{"compound": "C5H16NO5P", "space_group": "#2", "method": "r2SCAN+rVV10", "nearest neighbours (H–O) [Å]": 1.01, "nearest neighbours (C–H) [Å]": 1.09, "nearest neighbours (C–N) [Å]": 1.50, "nearest neighbours (P–O) [Å]": 1.51}
{"compound": "Pm2P3N7", "space_group": "#15", "method": "r2SCAN", "remark": "4f levels left out", "energy above hull [meV/atom]": 0.0, "density [g/cm³]": 5.60}
{"compound": "YNi5Ge3", "space_group": "#62", "method": "r2SCAN", "mean Bader charge (Y) [e]": 1.72, "mean Bader charge (Ni) [e]": -0.21, "mean Bader charge (Ge) [e]": -0.23}
{"compound": "MgMn2Se3", "space_group": "#71", "method": "r2SCAN", "mean electron mass [m_e]": 1.00}
{"compound": "Ba3Sc2O5S", "space_group": "#123", "method": "HSE06", "computed least direct gap [eV]": 3.97, "computed band gap with spin-orbit coupling [eV]": 3.78}
{"compound": "Y2Pd2Sn", "space_group": "#71", "method": "r2SCAN", "electrons per atom (filled shells, Y 4d)": 1.9, "band centre from the Fermi level (filled shells, Y 4d) [eV]": -2.53, "electrons per atom (filled shells, Pd 4d)": 9.3, "band centre from the Fermi level (filled shells, Pd 4d) [eV]": -3.56, "electrons per atom (filled shells, Sn 5s)": 1.3, "band centre from the Fermi level (filled shells, Sn 5s) [eV]": -8.00}
{"compound": "CaAg2In3", "space_group": "Immm", "method": "r2SCAN", "resistivity times mean free path along worst axis [×10⁻¹⁶ Ω m²]": 21.1}
{"compound": "Na6MnBr6Cl2", "space_group": "#225", "method": "r2SCAN+U+rVV10", "mean spins with what they induce (Mn) [μB]": 5}
{"compound": "calcium ferrite-type CaAl2O4", "space_group": "Pnma", "method": "r2SCAN", "electron density of states mass [m_e]": 1.1, "effective density of conduction states at 300 K [per cm³]": 2.9e+19, "distance to the next conduction band [eV]": 0.21, "hole mass [m_e]": 2.3, "hole density of states mass [m_e]": 3.2, "effective density of valence states at 300 K [per cm³]": 1.5e+20}
{"compound": "W3Rh5", "space_group": "#38", "method": "r2SCAN", "plasma frequency [eV]": 4.16, "rms Fermi velocity [×10⁵ m/s]": 3.51, "resistivity times mean free path [×10⁻¹⁶ Ω m²]": 11.2, "lowest plasma frequency [eV]": 3.79, "highest plasma frequency [eV]": 4.36, "resistivity times mean free path along best axis [×10⁻¹⁶ Ω m²]": 10.8}
{"compound": "K2PbSi4O10", "space_group": "#2", "method": "r2SCAN", "volume [Å³/atom]": 15.3}
{"compound": "Sr2ScMoO6", "space_group": "C2/m", "method": "HSE06", "computed band gap [eV]": 1.30}
{"compound": "CsCuZrTe2S", "space_group": "#63", "method": "r2SCAN+rVV10", "field gradient Vzz (Te) [×10²¹ V/m²]": 7.09, "field gradient's asymmetry (Te)": 0.87, "field gradient Vzz (S) [×10²¹ V/m²]": -3.50, "field gradient's asymmetry (S)": 0.99, "quadrupole coupling size (S) [MHz]": 5.87, "highest NQR line (S) [MHz]": 3.38}
{"compound": "YAl11", "space_group": "#141", "method": "r2SCAN", "elastic constant (C11) [GPa]": 116, "elastic constant (C12) [GPa]": 79.5, "elastic constant (C13) [GPa]": 60.9, "elastic constant (C33) [GPa]": 118, "elastic constant (C44) [GPa]": 23.8, "elastic constant (C66) [GPa]": 20.4}
{"compound": "La4N2TeSe2", "space_group": "#12", "method": "r2SCAN+rVV10", "energy of formation [eV/atom]": -1.98}
{"compound": "Ag2Zn3Al3", "space_group": "#12", "method": "r2SCAN", "states at the Fermi level [per eV per atom]": 0.26}